First-principles data

When MoWSiGe3 [Cm] (2 + 2 superlattice) is calculated with r2SCAN, the average bond length from W to its 10 closest atoms is 2.687 Å and the average bond length from Mo to its 10 closest atoms is 2.685 Å.